Computed values

a (110)-oriented tetragonal VPdAu surface in I4mm (5.8 Å thick film) was studied in GGA-PBEsol, where its workfunction equals 4.80 eV.
A 2D sheet of monoclinic HfSbTe4 in C2/m (thickness of 2 layers) was studied in r2SCAN+rVV10, where its workfunction equals 5.34 eV.